Computed values

Ga2In5PSb6 (space group R3m, rhombohedral) was studied in PET-OMat-S (machine-learned potential) (remark: without LO-TO splitting), where its ω_max(Γ) equals 308 1/cm.
Within MACE-MPA-0 (machine-learned potential), IrNbSi (space group Pnma, orthorhombic) is found to have a ΔHf of -0.9 eV atom⁻¹.
Pb3CaGe2O8 (space group C2, monoclinic) (+1% uniaxial strain along [010]) was studied in HSE06, where its maximum first-shell Ca–neighbour separation r_max equals 2.528 Å and its average strain perpendicular to the loading direction equals -0.128 %.
Within rev-vdW-DF2, Zn2SnCuO4 (space group Imm2, orthorhombic) (at 8 GPa) is found to have a maximum first-shell O–neighbour separation r_max of 2.178 Å and a ΔV/V0 of -21.86 %.